compound & case & theory & remark & result \\
\hline
gaseous WF5(NHMe) & name: pentafluoro(methylamido)tungsten & PBE0-D3(BJ)//ωB97X-D3(BJ) & not checked against measurements & vertical ionization energy 10.62 eV; vertical electron affinity 2.02 eV; adiabatic electron affinity 2.46 eV; anion vertical detachment energy 2.99 eV \\
gaseous SiClBr3 & name: tribromochlorosilane & B2GP-PLYP-D3(BJ)//ωB97X-D3(BJ) & - & vertical ionization energy 10.65 eV; adiabatic ionization energy 10.35 eV \\
gaseous SnMe2(OMe)2 & name: dimethoxodimethyltin & ωB97M-V//ωB97X-D3(BJ) & not checked against measurements & vertical ionization energy 9.53 eV; adiabatic ionization energy 8.70 eV; adiabatic electron affinity 0.16 eV; anion vertical detachment energy 1.96 eV \\
gaseous IrCl4 & name: iridium tetrachloride & r2SCAN-D4//ωB97X-D3(BJ) & not checked against measurements & vertical ionization energy 10.33 eV; adiabatic ionization energy 9.23 eV; vertical electron affinity 3.98 eV; adiabatic electron affinity 4.14 eV; anion vertical detachment energy 4.21 eV \\
gaseous BiBr & name: bismuth monobromide & B2GP-PLYP-D3(BJ)//ωB97X-D3(BJ) & not checked against measurements & vertical ionization energy 7.99 eV; adiabatic ionization energy 7.99 eV; vertical electron affinity 1.46 eV; adiabatic electron affinity 1.68 eV; anion vertical detachment energy 1.67 eV \\
gaseous TaHCl4 & name: tetrachlorohydridotantalum & ωB97M-V//ωB97X-D3(BJ) & not checked against measurements & vertical ionization energy 10.85 eV; adiabatic ionization energy 9.68 eV; vertical electron affinity 1.90 eV; adiabatic electron affinity 2.31 eV; anion vertical detachment energy 2.76 eV \\
gaseous IrOF & name: fluorooxoiridium & r2SCAN-D4//ωB97X-D3(BJ) & not checked against measurements & vertical ionization energy 10.60 eV; adiabatic ionization energy 10.59 eV; vertical electron affinity 2.07 eV; adiabatic electron affinity 2.42 eV; anion vertical detachment energy 2.51 eV \\
gaseous RuO2 & name: ruthenium dioxide & ωB97M-V//ωB97X-D3(BJ) & unsure, as CCSD(T) disagrees & vertical ionization energy 10.41 eV \\
gaseous Co(acac) & name: (acetylacetonato)cobalt & B2GP-PLYP-D3(BJ)//ωB97X-D3(BJ) & not checked against measurements; spin-contaminated; an electronic state is unsure & vertical ionization energy 6.32 eV; adiabatic ionization energy 6.15 eV; vertical electron affinity 0.26 eV; adiabatic electron affinity 0.61 eV \\
gaseous TeCl(SH) & name: chloro(sulfanyl)tellurium & r2SCAN-D4//ωB97X-D3(BJ) & not checked against measurements & vertical ionization energy 8.62 eV; adiabatic ionization energy 8.44 eV; vertical electron affinity 0.65 eV; adiabatic electron affinity 2.14 eV; anion vertical detachment energy 3.25 eV \\
gaseous GeF(NH2)3 & name: triaminofluorogermane & PBE0-D3(BJ)//ωB97X-D3(BJ) & not checked against measurements & vertical ionization energy 9.83 eV; adiabatic ionization energy 8.91 eV \\
gaseous (SiMe2O)3 & name: hexamethylcyclotrisiloxane & r2SCAN-D4//ωB97X-D3(BJ) & this method's mean absolute error is over its lab check's limit & vertical ionization energy 8.61 eV \\
gaseous Ge(O)Me & name: methyloxogermanium & r2SCAN-D4//ωB97X-D3(BJ) & not checked against measurements & vertical ionization energy 9.03 eV; adiabatic ionization energy 8.13 eV; vertical electron affinity 1.64 eV; adiabatic electron affinity 1.91 eV; anion vertical detachment energy 1.95 eV \\
gaseous GaCl2(NH2) & name: amidodichlorogallium & ωB97M-V//ωB97X-D3(BJ) & - & vertical ionization energy 10.42 eV \\
gaseous SnCl(OH)3 & name: chlorotrihydroxotin & r2SCAN-D4//ωB97X-D3(BJ) & not checked against measurements & vertical ionization energy 10.82 eV; adiabatic ionization energy 10.36 eV; vertical electron affinity 0.51 eV; adiabatic electron affinity 1.74 eV; anion vertical detachment energy 3.18 eV \\
gaseous GaMe3(SMe2) & name: (dimethyl sulfide)trimethylgallium & ωB97M-V//ωB97X-D3(BJ) & not checked against measurements & vertical ionization energy 8.85 eV; adiabatic ionization energy 7.77 eV; adiabatic electron affinity (the anion is in loosely held pieces) 0.09 eV \\
gaseous In(O2CH) & name: (formato)indium & ωB97M-V//ωB97X-D3(BJ) & not checked against measurements & vertical ionization energy 9.26 eV; adiabatic ionization energy 9.09 eV; vertical electron affinity 0.21 eV; adiabatic electron affinity 0.28 eV; anion vertical detachment energy 0.44 eV \\
gaseous Sr(allyl)2 & name: bis(allyl)strontium & r2SCAN-D4//ωB97X-D3(BJ) & not checked against measurements & vertical ionization energy 6.59 eV; adiabatic ionization energy 6.34 eV; adiabatic electron affinity 0.49 eV; anion vertical detachment energy 0.68 eV \\
gaseous ReCl2 & name: rhenium dichloride & r2SCAN-D4//ωB97X-D3(BJ) & not checked against measurements & vertical ionization energy 9.18 eV; adiabatic ionization energy 8.68 eV; vertical electron affinity 1.93 eV; adiabatic electron affinity 1.93 eV; anion vertical detachment energy 1.98 eV \\
gaseous ZrCp2Cl2 & name: dichlorobis(cyclopentadienyl)zirconium & ωB97M-V//ωB97X-D3(BJ) & not checked against measurements & vertical ionization energy 8.77 eV; adiabatic ionization energy 8.46 eV; vertical electron affinity 0.49 eV; adiabatic electron affinity 0.97 eV; anion vertical detachment energy 1.19 eV \\
gaseous SiCl2I & name: dichloroiodosilyl radical & CCSD(T)//ωB97X-D3(BJ) & not checked against measurements & vertical ionization energy 8.60 eV; vertical electron affinity 2.08 eV; adiabatic electron affinity 3.06 eV; anion vertical detachment energy 3.72 eV \\
gaseous WCp2 & name: bis(cyclopentadienyl)tungsten & PBE0-D3(BJ)//ωB97X-D3(BJ) & not checked against measurements & vertical ionization energy 5.82 eV; adiabatic ionization energy 5.76 eV; vertical electron affinity 0.24 eV; adiabatic electron affinity 0.32 eV; anion vertical detachment energy 0.25 eV \\
gaseous WO2(OH) & name: hydroxodioxotungsten & r2SCAN-D4//ωB97X-D3(BJ) & not checked against measurements & vertical ionization energy 9.71 eV; adiabatic ionization energy 9.05 eV; vertical electron affinity 1.77 eV; adiabatic electron affinity 1.95 eV; anion vertical detachment energy 2.08 eV \\
gaseous In(CF3)2 & name: bis(trifluoromethyl)indium & PBE0-D3(BJ)//ωB97X-D3(BJ) & not checked against measurements & vertical ionization energy 8.65 eV; adiabatic ionization energy 7.53 eV; vertical electron affinity 2.17 eV; adiabatic electron affinity 2.76 eV; anion vertical detachment energy 3.27 eV \\
gaseous GaMe2(O2CH) & name: (formato)dimethylgallium & B2GP-PLYP-D3(BJ)//ωB97X-D3(BJ) & not checked against measurements & vertical ionization energy 10.12 eV; adiabatic ionization energy 9.19 eV; adiabatic electron affinity (the anion is rearranged) 0.02 eV; anion vertical detachment energy (the anion is rearranged) 1.77 eV \\
gaseous TaF5(CO) & name: carbonylpentafluorotantalum & r2SCAN-D4//ωB97X-D3(BJ) & not checked against measurements & vertical ionization energy 13.24 eV; adiabatic ionization energy (the cation is rearranged) 11.06 eV; vertical electron affinity 0.73 eV; adiabatic electron affinity 1.94 eV; anion vertical detachment energy 2.93 eV \\
gaseous SnFBr3 & name: tribromofluorotin & CCSD(T)//ωB97X-D3(BJ) & not checked against measurements & vertical ionization energy 11.30 eV; adiabatic ionization energy 10.71 eV; vertical electron affinity 1.45 eV; adiabatic electron affinity 2.55 eV; anion vertical detachment energy 3.42 eV \\
gaseous RhCp(N2) & name: (cyclopentadienyl)(dinitrogen)rhodium & ωB97M-V//ωB97X-D3(BJ) & not checked against measurements; a ground state's spin is unsure & vertical ionization energy 6.68 eV; adiabatic ionization energy 6.42 eV; vertical electron affinity 0.79 eV; adiabatic electron affinity 1.04 eV \\
gaseous SiCl3I & name: trichloroiodosilane & PBE0-D3(BJ)//ωB97X-D3(BJ) & - & vertical ionization energy 10.03 eV; adiabatic ionization energy 9.69 eV \\
gaseous Mo(NtBu)2(OH) & name: bis(tert-butylimido)(hydroxo)molybdenum & r2SCAN-D4//ωB97X-D3(BJ) & not checked against measurements & vertical ionization energy 7.36 eV; adiabatic ionization energy 6.86 eV; vertical electron affinity 0.93 eV; adiabatic electron affinity 1.15 eV; anion vertical detachment energy 1.15 eV \\
gaseous GaH(OtBu) & name: (tert-butoxo)hydridogallium & PBE0-D3(BJ)//ωB97X-D3(BJ) & not checked against measurements & vertical ionization energy 7.73 eV; adiabatic ionization energy 6.71 eV; vertical electron affinity 0.93 eV; adiabatic electron affinity 1.44 eV; anion vertical detachment energy 1.91 eV \\
gaseous Ti(NH3) & name: amminetitanium & B2GP-PLYP-D3(BJ)//ωB97X-D3(BJ) & not checked against measurements & vertical ionization energy 5.30 eV; adiabatic ionization energy 5.30 eV \\